DFT results

* InGaSb₂ (space group P3m1), 2 + 2 superlattice: DFT (PBEsol) density 5.657 g/cm³, mean distance to the nearest neighbour 2.710 Å, lattice constant a 4.451 Å, lattice constant c 14.65 Å, mean distance from Ga to its 4 nearest neighbours 2.687 Å, mean distance from In to its 4 nearest neighbours 2.781 Å
* half-Heusler ZrNiGe (space group F-43m): DFT (PBEsol) density 7.495 g/cm³, mean distance to the nearest neighbour 2.520 Å, lattice constant a 5.821 Å, mean distance from Ni to its 8 nearest neighbours 2.520 Å
* Zr₂CN (space group P6̄m2), 2 + 2 superlattice: DFT (PBEsol) density 7.036 g/cm³, mean distance to the nearest neighbour 2.284 Å, lattice constant a 3.216 Å, lattice constant c 10.99 Å, mean distance from N to its 6 nearest neighbours 2.320 Å, mean distance from C to its 6 nearest neighbours 2.300 Å
* MnCoPdNi (space group Pmmm): DFT (PBEsol) density 9.678 g/cm³, mean distance to the nearest neighbour 2.552 Å, lattice constant a 3.602 Å, lattice constant b 3.616 Å, lattice constant c 3.675 Å, mean distance from Mn to its 12 nearest neighbours 2.568 Å
* MnCoAs2P2 (space group P2/m), 1 + 1 superlattice: DFT (PBEsol) density 6.529 g/cm³, mean distance to the nearest neighbour 2.295 Å, lattice constant a 5.116 Å, lattice constant b 2.794 Å, lattice constant c 5.796 Å, β of the conventional cell 91.51 °
* H₂Cd₂O₂BrCl (space group P3m1), 2 + 2 superlattice: DFT (PBEsol) density 5.049 g/cm³, mean distance to the nearest neighbour 1.739 Å, lattice constant a 3.697 Å, lattice constant c 20.80 Å, mean distance from Cl to its 6 nearest neighbours 2.694 Å, mean distance from Br to its 6 nearest neighbours 2.787 Å
* SnPbP2 (space group P2/c), 2 + 2 superlattice: DFT (PBE) density 5.716 g/cm³, mean distance to the nearest neighbour 2.447 Å, lattice constant a 7.242 Å, lattice constant b 8.530 Å, lattice constant c 7.295 Å, β of the conventional cell 90.36 °
* TiSnS₂TeSe (space group P3m1), 2 + 2 superlattice: PBE+D3(BJ) density 5.286 g/cm³, mean distance to the nearest neighbour 2.588 Å, lattice constant a 3.631 Å, lattice constant c 24.06 Å, mean distance from Se to its 3 nearest neighbours 2.633 Å, mean distance from Te to its 3 nearest neighbours 2.871 Å
* Al₃PSbAs (space group Pmm2), 1 + 1 superlattice: DFT (PBEsol) density 3.573 g/cm³, mean distance to the nearest neighbour 2.439 Å, lattice constant a 4.076 Å, lattice constant b 12.24 Å, lattice constant c 5.748 Å, mean distance from As to its 4 nearest neighbours 2.484 Å
* PtIrCo (space group P3m1): DFT-LDA (remark: not the ground state) density 18.81 g/cm³, mean distance to the nearest neighbour 2.529 Å, lattice constant a 2.671 Å, lattice constant c 6.378 Å, mean distance from Pt to its 12 nearest neighbours 2.681 Å
* InScGaAlO₆ (space group R3), 2 + 2 superlattice: DFT-LDA density 5.655 g/cm³, mean distance to the nearest neighbour 1.946 Å, lattice constant a 5.110 Å, lattice constant c 27.46 Å, mean distance from Ga to its 6 nearest neighbours 2.017 Å, mean distance from Sc to its 6 nearest neighbours 2.088 Å
* MoReS₂TeSe (space group Pm), 1 + 1 superlattice: PBE+D3(BJ) density 8.028 g/cm³, mean distance to the nearest neighbour 2.461 Å, lattice constant a 5.647 Å, lattice constant b 3.225 Å, lattice constant c 12.71 Å, β of the conventional cell 98.68 °
* Mg₃Sb₂As₂P₂ (space group P4̄2m), 2 + 2 superlattice: DFT (r2SCAN) density 3.645 g/cm³, mean distance to the nearest neighbour 2.667 Å, lattice constant a 6.208 Å, lattice constant c 12.49 Å, mean distance from P to its 5 nearest neighbours 2.654 Å, mean distance from As to its 5 nearest neighbours 2.726 Å
* TiPtSi₂ (space group Pmn2₁): DFT (PBEsol) density 8.245 g/cm³, mean distance to the nearest neighbour 2.507 Å, lattice constant a 3.546 Å, lattice constant b 5.458 Å, lattice constant c 6.226 Å, mean distance from Si to its 8 nearest neighbours 2.569 Å
* AlGaPAs (space group P3m1), 3 + 3 superlattice: DFT (PBEsol) density 3.916 g/cm³, mean distance to the nearest neighbour 2.386 Å, lattice constant a 3.932 Å, lattice constant c 19.25 Å, mean distance from Al to its 4 nearest neighbours 2.410 Å, mean distance from Ga to its 4 nearest neighbours 2.405 Å
* Rb₂Au₆P₂IBr (space group P3m1), 1 + 1 superlattice: DFT (PBEsol) density 7.565 g/cm³, mean distance to the nearest neighbour 2.582 Å, lattice constant a 5.869 Å, lattice constant c 11.93 Å, mean distance from Br to its 3 nearest neighbours 2.687 Å
* HfBiZn (space group P4/mmm), 1 + 1 superlattice: DFT (r2SCAN) density 10.98 g/cm³, mean distance to the nearest neighbour 3.048 Å, lattice constant a 3.255 Å, lattice constant c 12.93 Å, mean distance from Bi to its 4 nearest neighbours 3.214 Å, mean distance from Hf to its 4 nearest neighbours 2.868 Å
* ScAlB₂N₄ (space group P3m1), 1 + 1 superlattice: DFT (PBEsol) density 3.452 g/cm³, mean distance to the nearest neighbour 1.667 Å, lattice constant a 2.922 Å, lattice constant c 9.730 Å, mean distance from Al to its 4 nearest neighbours 1.838 Å, mean distance from Sc to its 4 nearest neighbours 1.998 Å
* HfZrTiSnO₈ (space group C222), 2 + 2 superlattice: DFT (PBEsol) density 5.859 g/cm³, mean distance to the nearest neighbour 2.009 Å, lattice constant a 5.535 Å, lattice constant b 10.42 Å, lattice constant c 11.09 Å, mean distance from Ti to its 6 nearest neighbours 1.977 Å
* ZrNbCN (space group P4mm), 2 + 2 superlattice: DFT (PBE) density 7.395 g/cm³, mean distance to the nearest neighbour 2.245 Å, lattice constant a 3.219 Å, lattice constant c 9.108 Å, mean distance from N to its 6 nearest neighbours 2.288 Å, mean distance from C to its 6 nearest neighbours 2.266 Å
* CoIr (space group P-6m2), 1 + 1 superlattice: DFT (PBEsol) (remark: not the ground state) density 16.72 g/cm³, mean distance to the nearest neighbour 2.561 Å, lattice constant a 2.648 Å, lattice constant c 4.108 Å, mean distance from Co to its 12 nearest neighbours 2.604 Å, mean distance from Ir to its 12 nearest neighbours 2.604 Å
* Pb₄S₂SeTe (space group Pm): DFT (PBEsol) density 7.936 g/cm³, mean distance to the nearest neighbour 2.873 Å, lattice constant a 4.308 Å, lattice constant b 4.297 Å, lattice constant c 12.43 Å, β of the conventional cell 90.05 °
* MnFeCo₂Pd₂Ni₂ (space group Pmmm), 1 + 1 superlattice: DFT (PBEsol) density 9.758 g/cm³, mean distance to the nearest neighbour 2.538 Å, lattice constant a 3.579 Å, lattice constant b 3.601 Å, lattice constant c 7.380 Å, mean distance from Fe to its 12 nearest neighbours 2.550 Å
* AlGaN₂ (space group P4̄m2), 4 + 4 superlattice: DFT (r2SCAN) density 4.752 g/cm³, mean distance to the nearest neighbour 1.916 Å, lattice constant a 3.137 Å, lattice constant c 17.71 Å, mean distance from Al to its 4 nearest neighbours 1.899 Å, mean distance from Ga to its 4 nearest neighbours 1.941 Å
* Fe₂TeSeS₂ (space group Pm), 1 + 1 superlattice: DFT (PBEsol) density 6.773 g/cm³, mean distance to the nearest neighbour 2.287 Å, lattice constant a 4.699 Å, lattice constant b 3.531 Å, lattice constant c 5.653 Å, β of the conventional cell 91.83 °
* Co₄AgAuZn₂ (space group P2/m), 1 + 1 superlattice: DFT-LDA density 11.31 g/cm³, mean distance to the nearest neighbour 2.492 Å, lattice constant a 4.416 Å, lattice constant b 2.643 Å, lattice constant c 8.617 Å, β of the conventional cell 101.5 °
* Ga₂O₃ (space group Cmc2₁): DFT (PBEsol) density 4.325 g/cm³, mean distance to the nearest neighbour 1.805 Å, lattice constant a 9.963 Å, lattice constant b 5.686 Å, lattice constant c 5.082 Å, mean distance from Ga to its 4 nearest neighbours 1.848 Å; vs experiment: Ga2O3 (corundum, R-3c): density = 6.44 g/cm³ (calculated from unit cell)
* Ga₂SbAs (space group Pmm2), 3 + 3 superlattice: DFT (PBE) density 5.189 g/cm³, mean distance to the nearest neighbour 2.556 Å, lattice constant a 4.241 Å, lattice constant b 12.76 Å, lattice constant c 5.961 Å, mean distance from Sb to its 4 nearest neighbours 2.660 Å
* SrLaGe4 (space group P6/mmm), 2 + 2 superlattice: DFT-LDA density 6.125 g/cm³, mean distance to the nearest neighbour 2.776 Å, lattice constant a 4.366 Å, lattice constant c 16.98 Å, mean distance from La to its 12 nearest neighbours 3.267 Å, mean distance from Sr to its 12 nearest neighbours 3.325 Å
* WSeS (space group P3m1), 3 + 3 superlattice: PBE+D3(BJ) density 8.784 g/cm³, mean distance to the nearest neighbour 2.466 Å, lattice constant a 3.219 Å, lattice constant c 18.64 Å, mean distance from S to its 3 nearest neighbours 2.418 Å, mean distance from Se to its 3 nearest neighbours 2.527 Å
* Mn₃Fe₃SnGe (space group P6̄m2), 1 + 1 superlattice: DFT (PBEsol) density 8.833 g/cm³, mean distance to the nearest neighbour 2.486 Å, lattice constant a 5.234 Å, lattice constant c 4.150 Å, mean distance from Ge to its 12 nearest neighbours 2.613 Å, mean distance from Sn to its 12 nearest neighbours 2.633 Å
* In₂Ga₂P₂BiSb (space group P3m1), 1 + 1 superlattice: DFT (PBEsol) density 5.737 g/cm³, mean distance to the nearest neighbour 2.566 Å, lattice constant a 4.214 Å, lattice constant c 14.34 Å, mean distance from Sb to its 4 nearest neighbours 2.708 Å, mean distance from Bi to its 4 nearest neighbours 2.806 Å